DFT results

the learned potential PET-MAD, at its own relaxed structure and not DFT's gives intermetallic MgPtIn [F$\bar{4}$3m, #216] a mean atomic volume of the MLFF-optimized structure of 21.15 Å³ per atom, a MLFF-predicted E$_{form}$ after MLFF relaxation of -0.685 eV per atom and a machine-learned force field energy above the hull of competing phases at MLFF-optimised geometries of 12 meV per atom.

the learned potential PET-MAD, at its own relaxed structure and not DFT's predicts that the potassium gold iodide K$_{2}$Au$_{2}$I [P6$_{3}$/mmc, #194] has a mean atomic volume of the MLFF-optimized structure of 34.10 Å³ per atom, a MLFF-predicted E$_{form}$ after MLFF relaxation of -0.799 eV per atom and a machine-learned force field energy above the hull of competing phases at MLFF-optimised geometries of 94 meV per atom.

the learned potential PET-MAD, at its own relaxed structure and not DFT's predicts that the thorium technetium germanide ThTc$_{2}$Ge$_{2}$ [I4/mmm, #139] has a mean atomic volume of the MLFF-optimized structure of 18.69 Å³ per atom, a MLFF-predicted E$_{form}$ after MLFF relaxation of -0.465 eV per atom and a machine-learned force field energy above the hull of competing phases at MLFF-optimised geometries of 75 meV per atom.

the learned potential PET-MAD, at its own relaxed structure and not DFT's gives La$_{3}$Ge$_{2}$Br$_{3}$ [Cmcm, #63] a mean atomic volume of the MLFF-optimized structure of 28.88 Å³ per atom, a MLFF-predicted E$_{form}$ after MLFF relaxation of -1.573 eV per atom and a machine-learned force field energy above the hull of competing phases at MLFF-optimised geometries of 100 meV per atom.